DFT results

Ra₃Bi₂O₆ (I4/mmm) / r²SCAN / conduction-band effective mass parallel to the ab plane: 0.43 m0 / me* along c: 5.6 m0
Ba₂MnIr₃O₁₂ (R3̄m) / r²SCAN / shear modulus: 74.9 GPa / elastic modulus: 186 GPa / Poisson's ratio: 0.24 / calculated density: 7.51 g/cm3 / K: 118 GPa / universal anisotropy factor AU: 0.08
La₈In₃Sn (Pmmn) / r²SCAN / net μ_spin (SOC): 4.60 μB per formula unit
ScHfCo₂Al₄ (Amm2) / r²SCAN / CIE L*: 78 / redness (a*): -1 / yellowness (b*): 0.00 / CIE 1976 a,b chroma: 1